With HSE06 with spin–orbit coupling, we obtain for holes in cubic scandium trifluoride a S at carrier concentration 1e+18 cm⁻³ and T = 600 K of 878 uV/K, a S at carrier concentration 1e+19 cm⁻³ and T = 600 K of 680 uV/K, a S at carrier concentration 1e+20 cm⁻³ and T = 600 K of 482 uV/K and a S at carrier concentration 1e+21 cm⁻³ and T = 600 K of 283 uV/K. Calculations on holes in SmAsO4 (space group I41/a) with HSE06 yield a S at carrier concentration 1e+18 cm⁻³ and T = 600 K of 832 uV/K, a S at carrier concentration 1e+19 cm⁻³ and T = 600 K of 634 uV/K, a S at carrier concentration 1e+20 cm⁻³ and T = 600 K of 436 uV/K and a S at carrier concentration 1e+21 cm⁻³ and T = 600 K of 241 uV/K. With r2SCAN with spin–orbit coupling, we obtain for free carriers (electrons) in orthorhombic NbRuP (space group Pnma, no. 62) (remark: The undoped crystal's own electrons and holes change the coefficient by 10 μV/K or more up to 10²¹ per cm³ at 300 K, up to 10²¹ at 600 K and up to 10²¹ at 900 K, and the second set's often at heavier doping and lower temperature too. Those values hang on the overlap, and on giving electrons and holes the same relaxation time. r2SCAN can close a real gap. HSE06 gives these bands no gap) a S at carrier concentration 1e+18 cm⁻³ and T = 600 K of -9 uV/K, a S at carrier concentration 1e+19 cm⁻³ and T = 600 K of -9 uV/K, a S at carrier concentration 1e+20 cm⁻³ and T = 600 K of -9 uV/K and a S at carrier concentration 1e+21 cm⁻³ and T = 600 K of -16 uV/K. With r2SCAN with spin–orbit coupling, we obtain for free carriers (electrons) in cubic dizinc titanate (space group Fd3̄m, no. 227) a S at carrier concentration 1e+18 cm⁻³ and T = 600 K of -876 uV/K, a S at carrier concentration 1e+19 cm⁻³ and T = 600 K of -678 uV/K, a S at carrier concentration 1e+20 cm⁻³ and T = 600 K of -479 uV/K and a S at carrier concentration 1e+21 cm⁻³ and T = 600 K of -280 uV/K. With r2SCAN with spin–orbit coupling, we obtain for holes in Hg3CdS4 (space group I-42m) (remark: The undoped crystal's own electrons and holes change the coefficient by 10 μV/K or more up to 10¹⁸ per cm³ at 300 K, up to 10¹⁹ at 600 K and up to 10²⁰ at 900 K, and the second set's often at heavier doping and lower temperature too. Those values, of which some even have their sign reversed, hang on the gap, and on giving electrons and holes the same relaxation time. r2SCAN usually makes a gap too narrow. HSE06 gives these bands a gap of 0.82 eV) a S at carrier concentration 1e+18 cm⁻³ and T = 600 K of -92 uV/K, a S at carrier concentration 1e+19 cm⁻³ and T = 600 K of 307 uV/K, a S at carrier concentration 1e+20 cm⁻³ and T = 600 K of 271 uV/K and a S at carrier concentration 1e+21 cm⁻³ and T = 600 K of 105 uV/K. Calculations on free carriers (electrons) in tetragonal neodymium oxytelluride (space group I4/mmm, no. 139) with HSE06 yield a S at carrier concentration 1e+18 cm⁻³ and T = 600 K of -749 uV/K, a S at carrier concentration 1e+19 cm⁻³ and T = 600 K of -550 uV/K, a S at carrier concentration 1e+20 cm⁻³ and T = 600 K of -351 uV/K and a S at carrier concentration 1e+21 cm⁻³ and T = 600 K of -143 uV/K. With HSE06 with spin–orbit coupling, we obtain for free carriers (electrons) in orthorhombic MgZnTe₂ (space group Pmn2₁, no. 31) a S at carrier concentration 1e+18 cm⁻³ and T = 600 K of -414 uV/K, a S at carrier concentration 1e+19 cm⁻³ and T = 600 K of -244 uV/K, a S at carrier concentration 1e+20 cm⁻³ and T = 600 K of -127 uV/K and a S at carrier concentration 1e+21 cm⁻³ and T = 600 K of -74 uV/K. With r2SCAN with spin–orbit coupling, we obtain for holes in Rb2KInF6 (space group I4/m) (remark: The holes are so heavy that they may hop rather than move in bands, which the calculation assumes) a S at carrier concentration 1e+18 cm⁻³ and T = 600 K of 880 uV/K, a S at carrier concentration 1e+19 cm⁻³ and T = 600 K of 681 uV/K, a S at carrier concentration 1e+20 cm⁻³ and T = 600 K of 483 uV/K and a S at carrier concentration 1e+21 cm⁻³ and T = 600 K of 284 uV/K. Calculations on holes in hexagonal cesium magnesium triiodide (space group P6₃/mmc, no. 194) with HSE06 with spin–orbit coupling yield a S at carrier concentration 1e+18 cm⁻³ and T = 600 K of 718 uV/K, a S at carrier concentration 1e+19 cm⁻³ and T = 600 K of 520 uV/K, a S at carrier concentration 1e+20 cm⁻³ and T = 600 K of 326 uV/K and a S at carrier concentration 1e+21 cm⁻³ and T = 600 K of 157 uV/K. Calculations on electrons in AgHgAsS3 (space group Cc) with HSE06 with spin–orbit coupling yield a S at carrier concentration 1e+18 cm⁻³ and T = 600 K of -522 uV/K, a S at carrier concentration 1e+19 cm⁻³ and T = 600 K of -325 uV/K, a S at carrier concentration 1e+20 cm⁻³ and T = 600 K of -143 uV/K and a S at carrier concentration 1e+21 cm⁻³ and T = 600 K of -53 uV/K. With HSE06 with spin–orbit coupling, we obtain for holes in normal spinel magnesium aluminum oxide a S at carrier concentration 1e+18 cm⁻³ and T = 600 K of 868 uV/K, a S at carrier concentration 1e+19 cm⁻³ and T = 600 K of 670 uV/K, a S at carrier concentration 1e+20 cm⁻³ and T = 600 K of 471 uV/K and a S at carrier concentration 1e+21 cm⁻³ and T = 600 K of 273 uV/K. Calculations on free carriers (electrons) in rhombohedral AgCoS₂ (space group R3̄m, no. 166) with HSE06 with spin–orbit coupling yield a S at carrier concentration 1e+18 cm⁻³ and T = 600 K of -658 uV/K, a S at carrier concentration 1e+19 cm⁻³ and T = 600 K of -460 uV/K, a S at carrier concentration 1e+20 cm⁻³ and T = 600 K of -268 uV/K and a S at carrier concentration 1e+21 cm⁻³ and T = 600 K of -119 uV/K. With r2SCAN with spin–orbit coupling, we obtain for free carriers (electrons) in tetragonal Ca₄SeS₃ (space group P4/mmm, no. 123) a S at carrier concentration 1e+18 cm⁻³ and T = 600 K of -591 uV/K, a S at carrier concentration 1e+19 cm⁻³ and T = 600 K of -393 uV/K, a S at carrier concentration 1e+20 cm⁻³ and T = 600 K of -204 uV/K and a S at carrier concentration 1e+21 cm⁻³ and T = 600 K of -65 uV/K. With HSE06 with spin–orbit coupling, we obtain for holes in orthorhombic SrSnOTe (space group Pnma, no. 62) a S at carrier concentration 1e+18 cm⁻³ and T = 600 K of 554 uV/K, a S at carrier concentration 1e+19 cm⁻³ and T = 600 K of 356 uV/K, a S at carrier concentration 1e+20 cm⁻³ and T = 600 K of 170 uV/K and a S at carrier concentration 1e+21 cm⁻³ and T = 600 K of 44 uV/K. Calculations on holes in rhombohedral MgIn₂Se₂S₂ (space group R3̄m, no. 166) with r2SCAN with spin–orbit coupling yield a S at carrier concentration 1e+18 cm⁻³ and T = 600 K of 777 uV/K, a S at carrier concentration 1e+19 cm⁻³ and T = 600 K of 579 uV/K, a S at carrier concentration 1e+20 cm⁻³ and T = 600 K of 381 uV/K and a S at carrier concentration 1e+21 cm⁻³ and T = 600 K of 184 uV/K. With r2SCAN with spin–orbit coupling, we obtain for holes in monoclinic calcium titanosilicate (space group C2/c, no. 15) a S at carrier concentration 1e+18 cm⁻³ and T = 600 K of 810 uV/K, a S at carrier concentration 1e+19 cm⁻³ and T = 600 K of 612 uV/K, a S at carrier concentration 1e+20 cm⁻³ and T = 600 K of 414 uV/K and a S at carrier concentration 1e+21 cm⁻³ and T = 600 K of 221 uV/K. With HSE06 with spin–orbit coupling, we obtain for holes in monoclinic YCrO₄F (space group C2/m, no. 12) (remark: The holes are so heavy that they may hop rather than move in bands, which the calculation assumes) a S at carrier concentration 1e+18 cm⁻³ and T = 600 K of 810 uV/K, a S at carrier concentration 1e+19 cm⁻³ and T = 600 K of 611 uV/K, a S at carrier concentration 1e+20 cm⁻³ and T = 600 K of 413 uV/K and a S at carrier concentration 1e+21 cm⁻³ and T = 600 K of 210 uV/K. Calculations on free carriers (electrons) in monoclinic Ca₂Pd(PO₄)₂ (space group C2/m, no. 12) with HSE06 with spin–orbit coupling yield a S at carrier concentration 1e+18 cm⁻³ and T = 600 K of -766 uV/K, a S at carrier concentration 1e+19 cm⁻³ and T = 600 K of -568 uV/K, a S at carrier concentration 1e+20 cm⁻³ and T = 600 K of -369 uV/K and a S at carrier concentration 1e+21 cm⁻³ and T = 600 K of -162 uV/K. With r2SCAN with spin–orbit coupling, we obtain for holes in hexagonal HoAuGe (space group P6₃mc, no. 186) (remark: The undoped crystal's own electrons and holes change the coefficient by 10 μV/K or more up to 10²⁰ per cm³ at 300 K, up to 10²⁰ at 600 K and up to 10²⁰ at 900 K, and the second set's often at heavier doping and lower temperature too. Those values, of which some even have their sign reversed, hang on the overlap, and on giving electrons and holes the same relaxation time. r2SCAN can close a real gap. In the DFT code and without spin-orbit coupling, HSE06 gives these bands no gap) a S at carrier concentration 1e+18 cm⁻³ and T = 600 K of -30 uV/K, a S at carrier concentration 1e+19 cm⁻³ and T = 600 K of -28 uV/K, a S at carrier concentration 1e+20 cm⁻³ and T = 600 K of -12 uV/K and a S at carrier concentration 1e+21 cm⁻³ and T = 600 K of 34 uV/K. With HSE06 with spin–orbit coupling, we obtain for holes in orthorhombic disodium pentasulfide (space group Pnma, no. 62) a S at carrier concentration 1e+18 cm⁻³ and T = 600 K of 717 uV/K, a S at carrier concentration 1e+19 cm⁻³ and T = 600 K of 519 uV/K, a S at carrier concentration 1e+20 cm⁻³ and T = 600 K of 322 uV/K and a S at carrier concentration 1e+21 cm⁻³ and T = 600 K of 135 uV/K. Calculations on holes in tetragonal SrIr₂Ge₂ (space group I4/mmm, no. 139) with r2SCAN with spin–orbit coupling (remark: The undoped crystal's own electrons and holes change the coefficient by 10 μV/K or more up to 10²¹ per cm³ at 300 K, up to 10²¹ at 600 K and up to 10²¹ at 900 K, and the second set's often at heavier doping and lower temperature too. Those values, of which some even have their sign reversed, hang on the overlap, and on giving electrons and holes the same relaxation time. HSE06 gives these bands no gap) yield a S at carrier concentration 1e+18 cm⁻³ and T = 600 K of -1 uV/K, a S at carrier concentration 1e+19 cm⁻³ and T = 600 K of -1 uV/K, a S at carrier concentration 1e+20 cm⁻³ and T = 600 K of -1 uV/K and a S at carrier concentration 1e+21 cm⁻³ and T = 600 K of -1 uV/K. With r2SCAN with spin–orbit coupling, we obtain for holes in cubic barium neodymium niobate (space group Fm3̄m, no. 225) a S at carrier concentration 1e+18 cm⁻³ and T = 600 K of 849 uV/K, a S at carrier concentration 1e+19 cm⁻³ and T = 600 K of 651 uV/K, a S at carrier concentration 1e+20 cm⁻³ and T = 600 K of 453 uV/K and a S at carrier concentration 1e+21 cm⁻³ and T = 600 K of 258 uV/K. Calculations on electrons in Bi12TiO20 (space group I23) with HSE06 with spin–orbit coupling yield a S at carrier concentration 1e+18 cm⁻³ and T = 600 K of -631 uV/K, a S at carrier concentration 1e+19 cm⁻³ and T = 600 K of -433 uV/K, a S at carrier concentration 1e+20 cm⁻³ and T = 600 K of -241 uV/K and a S at carrier concentration 1e+21 cm⁻³ and T = 600 K of -77 uV/K. With r2SCAN with spin–orbit coupling, we obtain for holes in orthorhombic LiAg₃O₂ (space group Ibam, no. 72) (remark: The undoped crystal's own electrons and holes change the coefficient by 10 μV/K or more up to 10¹⁸ per cm³ at 900 K, and the second set's often at heavier doping and lower temperature too. Those values hang on the gap, and on giving electrons and holes the same relaxation time. r2SCAN usually makes a gap too narrow. HSE06 gives these bands a gap of 1.83 eV) a S at carrier concentration 1e+18 cm⁻³ and T = 600 K of 632 uV/K, a S at carrier concentration 1e+19 cm⁻³ and T = 600 K of 436 uV/K, a S at carrier concentration 1e+20 cm⁻³ and T = 600 K of 254 uV/K and a S at carrier concentration 1e+21 cm⁻³ and T = 600 K of 130 uV/K. With HSE06 with spin–orbit coupling, we obtain for free carriers (electrons) in triclinic Sr₄Hf₃ZrO₁₂ (space group P1̄, no. 2) a S at carrier concentration 1e+18 cm⁻³ and T = 600 K of -614 uV/K, a S at carrier concentration 1e+19 cm⁻³ and T = 600 K of -418 uV/K, a S at carrier concentration 1e+20 cm⁻³ and T = 600 K of -238 uV/K and a S at carrier concentration 1e+21 cm⁻³ and T = 600 K of -99 uV/K. Calculations on free carriers (electrons) in monoclinic Ca₂HfSnO₆ (space group P2₁/c, no. 14) with HSE06 with spin–orbit coupling yield a S at carrier concentration 1e+18 cm⁻³ and T = 600 K of -571 uV/K, a S at carrier concentration 1e+19 cm⁻³ and T = 600 K of -377 uV/K, a S at carrier concentration 1e+20 cm⁻³ and T = 600 K of -207 uV/K and a S at carrier concentration 1e+21 cm⁻³ and T = 600 K of -87 uV/K. With HSE06 with spin–orbit coupling, we obtain for holes in PbHfS3 (space group Pnma) a S at carrier concentration 1e+18 cm⁻³ and T = 600 K of 611 uV/K, a S at carrier concentration 1e+19 cm⁻³ and T = 600 K of 413 uV/K, a S at carrier concentration 1e+20 cm⁻³ and T = 600 K of 224 uV/K and a S at carrier concentration 1e+21 cm⁻³ and T = 600 K of 70 uV/K. Calculations on holes in Bi3O5 (space group P-1) with r2SCAN with spin–orbit coupling (remark: The undoped crystal's own electrons and holes change the coefficient by 10 μV/K or more up to 10¹⁸ per cm³ at 900 K, and the second set's often at heavier doping and lower temperature too. Those values hang on the gap, and on giving electrons and holes the same relaxation time. r2SCAN usually makes a gap too narrow. HSE06 gives these bands a gap of 2.10 eV) yield a S at carrier concentration 1e+18 cm⁻³ and T = 600 K of 734 uV/K, a S at carrier concentration 1e+19 cm⁻³ and T = 600 K of 536 uV/K, a S at carrier concentration 1e+20 cm⁻³ and T = 600 K of 338 uV/K and a S at carrier concentration 1e+21 cm⁻³ and T = 600 K of 140 uV/K. Calculations on free carriers (electrons) in tetragonal CuIn₂AsTe₂ (space group I4̄m2, no. 119) with r2SCAN with spin–orbit coupling (remark: The undoped crystal's own electrons and holes change the coefficient by 10 μV/K or more up to 10¹⁸ per cm³ at 600 K and up to 10¹⁹ at 900 K, and the second set's often at heavier doping and lower temperature too. Those values hang on the gap, and on giving electrons and holes the same relaxation time. r2SCAN usually makes a gap too narrow. HSE06 gives these bands a gap of 0.44 eV) yield a S at carrier concentration 1e+18 cm⁻³ and T = 600 K of -91 uV/K and a S at carrier concentration 1e+19 cm⁻³ and T = 600 K of -95 uV/K. With HSE06 with spin–orbit coupling, we obtain for holes in monoclinic Cu₂CdSnSeS₃ (space group Cm, no. 8) a S at carrier concentration 1e+18 cm⁻³ and T = 600 K of 666 uV/K, a S at carrier concentration 1e+19 cm⁻³ and T = 600 K of 468 uV/K, a S at carrier concentration 1e+20 cm⁻³ and T = 600 K of 278 uV/K and a S at carrier concentration 1e+21 cm⁻³ and T = 600 K of 115 uV/K. Calculations on holes in Zn2TeS (space group Cm) with r2SCAN with spin–orbit coupling yield a S at carrier concentration 1e+18 cm⁻³ and T = 600 K of 592 uV/K, a S at carrier concentration 1e+19 cm⁻³ and T = 600 K of 396 uV/K, a S at carrier concentration 1e+20 cm⁻³ and T = 600 K of 211 uV/K and a S at carrier concentration 1e+21 cm⁻³ and T = 600 K of 50 uV/K. Calculations on holes in orthorhombic Cu₂ZnSiTe₂Se₂ (space group Fmm2, no. 42) with HSE06 with spin–orbit coupling yield a S at carrier concentration 1e+18 cm⁻³ and T = 600 K of 549 uV/K, a S at carrier concentration 1e+19 cm⁻³ and T = 600 K of 357 uV/K, a S at carrier concentration 1e+20 cm⁻³ and T = 600 K of 197 uV/K and a S at carrier concentration 1e+21 cm⁻³ and T = 600 K of 96 uV/K.